DFT results

* YZrBi [P4/nmm]: DFT-HSE06 density of states N(E) averaged over approximately EF ± 0.2 eV 0.672 states/eV per atom, isotropic shear modulus μ (Hill approximation) 38.47 GPa, Young's modulus (Voigt–Reuss–Hill average) 99.58 GPa, C11 105.2 GPa, C12 73.29 GPa, C13 54.84 GPa